At the HISS level, O-vacancy defect near the interface of an amorphous SiO2 film on amorphous InGaZnO4 (model #2) (site with 1 Ga, 1 In and 1 Zn neighbors in amorphous InGaZnO4, 4.4 Å away from interface 2) (remark: one site in one model; one charge is only metastable; the glass itself may hold the carrier; the defect moves or rebonds away from this site; not converged with the cell's size; a lower structure may be missing; the same calculation in HSE06 missed its lab check) shows a transition level above valence band of amorphous InGaZnO4 (+2/0) of 3.97 eV.
According to HISS, an O vacancy with added SH near the interface of amorphous Al2O3 on amorphous InGaZnO4 (0.6 Å into the amorphous Al2O3 from interface 1) (remark: one site in one model; the passivant doesn't stay bonded at the defect; includes a wider rearrangement of the stack; an unsure charge correction; the same calculation in HSE06 missed its lab check) has a transition level above valence band of amorphous InGaZnO4 (+4/+3) of 1.77 eV.
According to TASK, O vacancy in the vicinity of the a-InGaZnO4/a-HfO2 interface (distance to interface 1 = 6.3 Å, in a-InGaZnO4, nearest neighbors 2 × Ga, 1 × In) (remark: one site in one model; the glass itself may hold the carrier; a nearby site is lower; a lower state of another sort isn't counted; includes a wider rearrangement of the stack; not converged with the cell's size; a lower structure may be missing; the same calculation in HSE06 missed its lab check) has a transition level above valence band of amorphous InGaZnO4 (+2/0) of 1.58 eV.